[PBEsol on r²SCAN+rVV10 geometries] freestanding HfO2 membrane with (110) faces and 3 cation layers, derived from the polar oIII polymorph (Pca2_1), polar axis c, bare (remark: not checked against measurements; it may have no barrier to the lower form; only metastable): specific surface energy (mean of both faces) = 1.90 J/m^2, energy with respect to the bulk monoclinic (P21/c) phase = 1503.4 meV per cation, vacuum-level difference ΔE_vac between the two sides (absolute value) = 0.01 eV